Computed values

- Si: the Si(001) surface with 2 Sn and 1 H added, structure 69e62f: PBEsol net change in energy since the start -0.24 eV